formula & symmetry & case & functional & remark & result \\
\hline
RhCo$_4$Ga$_5$ & P4/mmm & - & PBEsol+DMFT & - & largest persistent d-electron local moment in the paramagnet 0.249 μB; largest unscreened (instantaneous) d-shell local moment 1.386 μB \\
Ta$_2$CrS$_6$ & C2/m & two-dimensional crystal, 2 layers & rVV10 & - & cleaving energy 0.43 J m⁻² \\
CaB$_2$F$_8$ & C2/m & - & DFT (LDA) & doubtful & directional harmonic mean hole mass ⟨1/m$_h$*⟩⁻¹ 5.192 m0 \\
Mg$_3$Zn$_2$In & - & (110) slab, about 9 Å thick (on the ordered crystal's own axes), with Ag for the outermost Mg & DFT-PBEsol & - & average nearest-neighbour interatomic distance 2.816 Å; distance between the outermost atomic planes 7.478 Å; nearest-neighbour separation between a substitutional atom and the host film 2.721 Å \\
IrCo2 & P-6m2 & (11-20) surface, 6.5 Å film & DFT-PBEsol & not the ground state & total magnetic moment per atom 1.26 Bohr magnetons per atom \\
CaScSe$_2$ & P4/nmm & (100) facet, 7.9 Å film & vdW-DF3-opt2 & - & DOS within ~0.2 eV of E$_F$ 0.521 states/eV per atom \\
RhAl8 & I4/mmm & - & DFT-PBEsol & - & enthalpy of formation -0.22 eV per atom \\
Y$_2$AuZn$_3$Ga$_4$ & C222 & Cd replacing Ga (site 1 of 3), 1 in 12 & HISS & - & DOS within ~0.4 eV of E$_F$ 0.272 states/eV per atom \\